Calculated properties

According to PET-OMat-S (machine-learned potential), Sc₂SeS in R3̄m (remark: without LO-TO splitting) has a highest phonon wavenumber at q = 0 (without LO–TO splitting) of 337 cm⁻¹.
According to PBEsol, MoRuGe (molybdenum ruthenium germanide) in P6̄m2 (remark: without LO-TO splitting) has a highest phonon wavenumber at q = 0 (without LO–TO splitting) of 294 cm⁻¹.
At the PBEsol level, intermetallic LaScIr in P4/nmm (remark: without LO-TO splitting) shows a highest phonon wavenumber at q = 0 (without LO–TO splitting) of 252 cm⁻¹.
At the PBEsol level, Rb₄HClBr₂ in P2/m (remark: without LO-TO splitting) shows a highest phonon wavenumber at q = 0 (without LO–TO splitting) of 450 cm⁻¹.
According to PBEsol, Ge₃Si₂ in R3̄m (+4.5% (0001) biaxial strain) (remark: without LO-TO splitting) has a highest phonon wavenumber at q = 0 (without LO–TO splitting) of 418 cm⁻¹.
According to PBEsol, WIn₂BiO₈ (tungsten indium bismuth oxide) in Cmmm (remark: without LO-TO splitting) has a highest phonon wavenumber at q = 0 (without LO–TO splitting) of 801 cm⁻¹.
According to r²SCAN, MgZn₂Se₃ (magnesium zinc selenide) in P4̄m2 (remark: without LO-TO splitting) has a highest phonon wavenumber at q = 0 (without LO–TO splitting) of 347 cm⁻¹.
At the HSE06 level, Cd₆ZnSe₇ (cadmium zinc selenide) in R3m (remark: without LO-TO splitting) shows a highest phonon wavenumber at q = 0 (without LO–TO splitting) of 224 cm⁻¹.